Calculated properties

- ordered Mo0.5W0.5N (P3m1), superlattice with 4/4 periodicity: GGA-PBEsol volume 9.9 Å³/atom